Calculated properties

At the r2SCAN+rVV10 level, isopropanol adsorbed on bare Mo(110) surface (1.12 nm² cell) shows an E_ads of the molecule (negative = bound) of -1.21 eV.
At the rev-vdW-DF2 level, cyclo[CCH(O)CHCHCHCH] adsorbed on Rh(211) shows a shortest O–Rh bond length between adsorbate and surface of 2.05 angstrom, a shortest C–Rh bond length between adsorbate and surface of 2.06 angstrom, an oxygen–carbon bond length in the adsorbate of 1.43 angstrom and a longest intra-adsorbate C-C bond length of 1.52 angstrom.